DFT results

Q: What does HSE06 + spin-orbit coupling give for conduction-band electrons in IrBiP (space group P21/c)?
A: The thermopower at 600 K for a doping level of 1e+18 cm⁻³ is -146 μV/K, the thermopower at 600 K for a doping level of 1e+19 cm⁻³ is -344 μV/K, the thermopower at 600 K for a doping level of 1e+20 cm⁻³ is -172 μV/K and the thermopower at 600 K for a doping level of 1e+21 cm⁻³ is -74 μV/K.

Q: What does r²SCAN + spin-orbit coupling give for holes in SrAl2GeO6 (space group C2/c)?
A: The thermopower at 600 K for a doping level of 1e+18 cm⁻³ is 699 μV/K, the thermopower at 600 K for a doping level of 1e+19 cm⁻³ is 501 μV/K, the thermopower at 600 K for a doping level of 1e+20 cm⁻³ is 306 μV/K and the thermopower at 600 K for a doping level of 1e+21 cm⁻³ is 135 μV/K.

Q: What does HSE06 + spin-orbit coupling give for conduction-band electrons in Sc2TeS2 (space group Immm)?
A: The thermopower at 900 K for a doping level of 1e+18 cm⁻³ is -662 μV/K, the thermopower at 900 K for a doping level of 1e+19 cm⁻³ is -465 μV/K, the thermopower at 900 K for a doping level of 1e+20 cm⁻³ is -274 μV/K and the thermopower at 900 K for a doping level of 1e+21 cm⁻³ is -121 μV/K.

Task: estimate the HSE06 + spin-orbit coupling result for Bi3ScSe6 (space group P21/m).
Answer: intrinsic S at 300 K -300 μV/K, intrinsic S at 600 K -184 μV/K and intrinsic S at 900 K -136 μV/K